{"formula": "Ti4NbTe8", "sg": "C2/m", "xc": "r²SCAN+rVV10", "bulk modulus [GPa]": 52}
{"formula": "β-Li3TaO4", "sg": "No. 15", "xc": "DFT-r2SCAN", "bulk modulus [GPa]": 102}